Simulation summary

Compound; Case; Method; Remark; Reactant adsorption energy (negative if bound) [eV]; Product energy minus the sum of the isolated reactant energies [eV]
Si(100)-(2×1), with one F on each dimer atom; "etch step (*Ge)(*Si)SiF2 + HF(g) → (*Ge)SiF3 + *SiH (HF breaking the Si-Si back bond; once the site has reacted with 1 F2; Ge in place of one of the site's Si neighbours), 1.18 nm² cell"; r²SCAN+rVV10; not checked against measurements; -0.38; -1.30